DFT results

| formula | symmetry | system | method | result |
|---|---|---|---|---|
| La3 Si4 Sn2 | C2/m | constrained to the La3Ga4Sn2 lattice | PBEsol | density of states within about 0.2 eV of the Fermi level 0.609 states/eV per atom |
| yttrium lead carbide Y3PbC | Pm-3m | +1.6% biaxial strain parallel to (110) | PBEsol | density of states within about 0.2 eV of the Fermi level 0.465 states/eV per atom; energy relative to the unstrained cell 6.504 meV/atom; mean in-plane stress, positive in tension 2.818 GPa |